Computed values

EAM (force field) run on Co₂AuCu (P4/mmm) (remark: doubtful: it relaxed to a cell whose proportions differ from the given one's by over 8%) finished: VRH shear modulus G = 46.22 GPa, Young's modulus (Voigt–Reuss–Hill average) = 125.8 GPa, second-order elastic constant C11 = 177.1 GPa, second-order elastic constant C12 = 132.2 GPa, second-order elastic constant C13 = 136.0 GPa, second-order elastic constant C33 = 192.1 GPa
PET-OMat-S (machine-learned potential) run on InAl₃B₂As₆ (P3m1) finished: VRH shear modulus G = 38.35 GPa, Young's modulus (Voigt–Reuss–Hill average) = 97.74 GPa, second-order elastic constant C11 = 115.0 GPa, second-order elastic constant C12 = 46.16 GPa, second-order elastic constant C13 = 39.96 GPa, second-order elastic constant C33 = 175.8 GPa
PET-OMat-S (machine-learned potential) run on TaZrVN3 (P3) finished: VRH shear modulus G = 130.6 GPa, Young's modulus (Voigt–Reuss–Hill average) = 332.1 GPa, second-order elastic constant C11 = 404.4 GPa, second-order elastic constant C12 = 188.8 GPa, second-order elastic constant C13 = 119.7 GPa, second-order elastic constant C33 = 522.6 GPa
PBEsol run on NaLiZnGeSe₄ (Pc) finished: VRH shear modulus G = 10.63 GPa, Young's modulus (Voigt–Reuss–Hill average) = 28.78 GPa, highest Gamma-point phonon wavenumber of the calculated cell = 333.4 cm-1, Poisson's ratio ν_H in the Hill approximation = 0.354, polycrystalline longitudinal sound velocity = 3.435 km s⁻¹, transverse sound velocity v_t of the polycrystalline aggregate = 1.633 km s⁻¹